We ran r²SCAN on a slab cut parallel to the (110) plane of Ca₄ZrPd₅ (roughly 10 Å in thickness, corresponding to a {110} face of the cubic parent) (remark: doubtful) and found that its mean density of states in a window of roughly ±0.2 eV centred on E_F is 0.495 states/eV per atom.

When the (100) face of Sc₂CuGa₂ in P4/mbm (thickness t = 9.7 Å) is calculated with DFT-LDA, the mean density of states in a window of roughly ±0.2 eV centred on E_F is 0.837 states/eV per atom.

We ran GGA-PBEsol on the (100) face of Zr₂Co₂Al in P4/mbm (thickness t = 3.4 Å) and found that its mean density of states in a window of roughly ±0.2 eV centred on E_F is 0.630 states/eV per atom.

We ran GGA-PBEsol on the (110) face of ordered FeGe₀.₅Si₀.₅ in P4/mmm (thickness t = 9.9 Å) and found that its mean density of states in a window of roughly ±0.2 eV centred on E_F is 0.733 states/eV per atom.